According to r2SCAN meta-GGA, the (110) surface of CsRbBr2F2 (space group I4mm) (11.8 Å film) has an electron affinity (EA) of 3.2 eV.
At the DFT (PBEsol) level, La₅PSe₄ (space group I4/mmm) shows a formation enthalpy of -2.0 eV per atom.
According to DFT (PBEsol), LaCu₂GeSi (space group I4mm) has an electronic DOS in a window of about ±0.4 eV centered on the Fermi energy of 0.282 states/eV per atom.
At the optB88-vdW level, an ultrathin sheet of CuBi shows a work function φ of 3.9 eV.
According to r2SCAN meta-GGA, HfZr3N4 (space group P4/mmm) has a lattice parameter a of 3.234 angstrom, a cell length c of 9.137 angstrom, a ρ of 8.832 g/cm3, an avg. NN distance rNN of 2.267 angstrom and a closest atom–atom distance of 2.251 angstrom.
At the r2SCAN meta-GGA level, K₃NiO₂ (space group P4₂/mnm) shows a largest atomic spin magnetic moment of 0.845 μ_B.
According to HSE06 hybrid DFT, AlInV₂O₈ (space group C2/m) (remark: doubtful) has a hole effective mass mh* harmonically averaged over directions of 1.953 m0.
At the r2SCAN meta-GGA level, the Pd_Zn (q = 0) defect (13-fold site) in HfPdZn₄ (space group P4/mmm) (24-atom supercell, referenced to the pure elements) shows a formation energy E_f of -0.9 eV.
At the r2SCAN meta-GGA level, a neutral Rh interstitial in SrRh4Ga6 (space group P-6m2) (33-atom cell) shows an electronic DOS in a window of about ±0.4 eV centered on the Fermi energy of 0.409 states/eV per atom.
According to HSE06+D3(BJ), Ta2Mo3S10 (space group Cm) has an electronic DOS in a window of about ±0.4 eV centered on the Fermi energy of 0.226 states/eV per atom.
According to r2SCAN meta-GGA, the Mg_Cd (q = 0) defect (site 5 of 6) in MgCd₆Se₆Te (space group R3m) (42-atom supercell, referenced to the pure elements) has a formation energy E_f of -1.4 eV.
At the r2SCAN meta-GGA level, Mo₂Co₅Rh (space group Amm2) (remark: doubtful: it includes the strain energy of another functional's geometry) shows an enthalpy of mixing ΔH_mix from the P63/mmc end members MoCo₃ and MoRh₃ of 13.82 meV/atom.
According to HSE06 hybrid DFT, the Na₂PdH₄(101) surface (space group I4/mmm) (12.3 Å thick film) has a calculated energy gap of 3.7 eV.
According to HSE06 hybrid DFT, a neutral Ti vacancy in Ti2FeIr2CuAl2 (space group P-4m2) (32-atom cell) has an electronic DOS in a window of about ±0.4 eV centered on the Fermi energy of 0.248 states/eV per atom.
At the MACE-MPA-0 (machine-learned potential) level, the (100) surface of CrB-type YGe (space group Cmcm) (6.4 Å film) shows a surface energy σ of 1.4 J m-2.
At the HSE06 hybrid DFT level, Fe2AgAl3 (space group P4/mmm) (remark: doubtful: it includes the strain energy of another functional's geometry) shows a formation enthalpy of 0.1 eV per atom.
According to DFT-LDA, the Sn_Al defect in RhCuAl₂ (space group Fm-3m) (1 out of 16) (remark: doubtful: it includes the strain energy of another functional's geometry) has a substitution energy of 1.6 eV.
At the r²SCAN+rVV10 level, NiAlGe (space group F-43m) shows a mean atomic volume of 14 Å³ per atom.
According to HISS+SOC, Pb₂HgS₃ (space group C2/m) (remark: doubtful) has a hole effective mass mh* harmonically averaged over directions of 0.390 m0.
At the BEEF-vdW level, the V_Cd (q = 0) defect (site 1 of 2) in Cd₂HgZn₃S₆ (space group P3m1) (36-atom simulation cell) (remark: doubtful: the moment doesn't fit the electron count, so bands are partly filled on this k-mesh) shows a net spin magnetization integrated over the cell of 1.272 μ_B and a largest atomic spin magnetic moment of 0.144 μ_B.
According to DFT (PBEsol), the V_Ag (q = 0) defect (site 3 of 3) in Ag₅Cu (space group P4/mmm) (24-atom cell, Cu-rich growth conditions) has a formation energy E_f of 1.2 eV.
According to rev-vdW-DF2, the MgTaPt₂(110) surface (space group P4/mmm) (6.1 Å thick film) (remark: doubtful: it includes the strain energy of another functional's geometry) has a surface energy σ of 2.1 J m-2.
At the BEEF-vdW level, the Cr_V defect in Cs₂VF₆ (space group Fm-3m) (1 out of 4) (remark: doubtful: it includes the strain energy of another functional's geometry) shows a substitution energy of 1.2 eV.
According to r²SCAN+rVV10+SOC, the Cl_Te defect in Cd₄S₃Te (space group Cm) (1 out of 4) (remark: doubtful: it includes the strain energy of another functional's geometry) has a substitution energy of -0.2 eV.